[PBEsol] β-tungsten silicide, uniaxially strained by -1% along [0001]: optical reflectivity at a wavelength of 589 nm = 53.80 %, refractive index at a wavelength of 589 nm = 5.245, k at 589 nm = 2.532, refractive index at a wavelength of 193 nm = 2.351, k at 193 nm = 3.655; vs experimental value: unstrained WSi2 (C11b, I4/mmm): refractive index 1.073 (single crystal, at 193.7 nm, along c, reflectivity and ellipsometry)
[TASK] intermetallic TaW2Al5 (#123): optical reflectivity at a wavelength of 589 nm = 50.92 %, refractive index at a wavelength of 589 nm = 3.950, k at 589 nm = 2.773, refractive index at a wavelength of 193 nm = 1.845, k at 193 nm = 2.005
[PBEsol] Cu8Al (C2/m): optical reflectivity at a wavelength of 589 nm = 74.35 %, refractive index at a wavelength of 589 nm = 0.914, k at 589 nm = 3.254, refractive index at a wavelength of 193 nm = 1.125, k at 193 nm = 1.779
[rev-vdW-DF2] silver scandium aluminum oxide (AgSc2AlO5) (#156): optical reflectivity at a wavelength of 589 nm = 15.51 %, refractive index at a wavelength of 589 nm = 2.224, k at 589 nm = 0.368, refractive index at a wavelength of 193 nm = 2.366, k at 193 nm = 1.063
[PBEsol] Ta6GaSi (P-6m2): optical reflectivity at a wavelength of 589 nm = 53.63 %, refractive index at a wavelength of 589 nm = 3.438, refractive index at a wavelength of 193 nm = 1.862, k at 193 nm = 2.446
[r²SCAN] NbCo4Ti5 (P4/mmm): optical reflectivity at a wavelength of 589 nm = 49.84 %, k at 589 nm = 2.680, refractive index at a wavelength of 193 nm = 0.839
[r²SCAN] In5BAs6 (Pm): optical reflectivity at a wavelength of 589 nm = 37.20 %, refractive index at a wavelength of 589 nm = 3.791, k at 589 nm = 1.091, refractive index at a wavelength of 193 nm = 1.258, k at 193 nm = 2.485
[PBEsol] intermetallic Ta5Nb3Mn4In4 (#107), P = 5 GPa: optical reflectivity at a wavelength of 589 nm = 60.01 %, refractive index at a wavelength of 589 nm = 4.394, k at 589 nm = 3.855, refractive index at a wavelength of 193 nm = 1.308, k at 193 nm = 2.870
[MS1] Fe4Co3PtB4 (Amm2): optical reflectivity at a wavelength of 589 nm = 55.28 %, refractive index at a wavelength of 589 nm = 3.549, k at 589 nm = 3.325, refractive index at a wavelength of 193 nm = 1.768, k at 193 nm = 1.967
[r²SCAN] Cu3Au-type Pt3Ti, uniaxially strained by -1% along [110]: optical reflectivity at a wavelength of 589 nm = 61.67 %, refractive index at a wavelength of 589 nm = 5.434, k at 589 nm = 3.912, refractive index at a wavelength of 193 nm = 1.254, k at 193 nm = 1.909
[PBEsol] InB3NP3 (#6), same cell size and shape as GaB3NP3: optical reflectivity at a wavelength of 589 nm = 30.34 %, refractive index at a wavelength of 589 nm = 3.249, k at 589 nm = 0.776, refractive index at a wavelength of 193 nm = 2.503, k at 193 nm = 2.875
[PBEsol] palladium lead arsenide (Pd5PbAs) (#123): optical reflectivity at a wavelength of 589 nm = 63.18 %, refractive index at a wavelength of 589 nm = 2.600, k at 589 nm = 3.910, refractive index at a wavelength of 193 nm = 1.498, k at 193 nm = 1.781
[r²SCAN] dihafnium nitride (Hf2N) (#141), same cell size and shape as Ti2N: optical reflectivity at a wavelength of 589 nm = 56.98 %, refractive index at a wavelength of 589 nm = 3.005, k at 589 nm = 3.450, refractive index at a wavelength of 193 nm = 1.852, k at 193 nm = 1.438
[r²SCAN] intermetallic Sc5IrIn4 (#123), (001) in-plane biaxial strain of -0.5%: optical reflectivity at a wavelength of 589 nm = 50.67 %, refractive index at a wavelength of 589 nm = 3.211, k at 589 nm = 2.881, refractive index at a wavelength of 193 nm = 0.827, k at 193 nm = 2.439
[MS-B86bl] intermetallic Ti2NbMn3 (#123), uniaxially strained by -1.5% along [001]: optical reflectivity at a wavelength of 589 nm = 56.79 %, refractive index at a wavelength of 589 nm = 5.144, k at 589 nm = 3.141, refractive index at a wavelength of 193 nm = 0.734, k at 193 nm = 2.615
[r²SCAN] PtCo3Al4 (P4/mmm), -0.75% uniaxial strain along [110]: optical reflectivity at a wavelength of 589 nm = 46.32 %, refractive index at a wavelength of 589 nm = 2.521, k at 589 nm = 2.527, refractive index at a wavelength of 193 nm = 2.380, k at 193 nm = 2.135